{"formula": "Sr3Si2As4", "sg": "C2/c", "xc": "r2SCAN+rVV10 and r2SCAN", "average LO phonon energy [meV]": 24}
{"formula": "Ca2SeS", "sg": "R-3m", "xc": "r²SCAN", "average LO phonon energy [meV]": 38}
{"formula": "Ba2 S3 Zn1", "sg": "Pnma, orthorhombic", "xc": "r2SCAN+rVV10 and r2SCAN", "average LO phonon energy [meV]": 33}
{"formula": "Mg1 P2 Sr2", "sg": "Cmc2₁, orthorhombic", "xc": "r2SCAN+rVV10 and r2SCAN", "average LO phonon energy [meV]": 36}
{"formula": "F6 Pd1 Sr2", "sg": "Cmce, orthorhombic", "xc": "r²SCAN", "average LO phonon energy [meV]": 42}
{"formula": "LiGaSe2", "sg": "Pna21", "xc": "r²SCAN", "average LO phonon energy [meV]": 36}
{"formula": "BiAlO3", "sg": "Pcca", "xc": "r²SCAN", "average LO phonon energy [meV]": 46}
{"formula": "Ca1 Nb2 O4", "sg": "Pbcm, orthorhombic", "xc": "r²SCAN", "average LO phonon energy [meV]": 57}